Computed values

According to optB88-vdW//rev-vdW-DF2, Mo(N(CH3)2)4 adsorbed on Mo(110) precovered with 5.7 CH3 per nm² (surface cell area 1.75 nm²) (remark: the same calculation in rev-vdW-DF2 missed its lab check on clean surfaces; an adsorbed state may be short-lived) has a ΔΔE_ads vs. clean surface (positive = weaker binding) of 3.08 eV.